Computed values

Formula & System & Theory & Strain-induced change in total energy [meV atom⁻¹] & Mean in-plane stress (σxx + σyy)/2 (negative in compression) [N/m] \\
\hline
GeSnI4 & sheet, +0.75% biaxial strain in its plane & PBE & 0.412 & 0.179 \\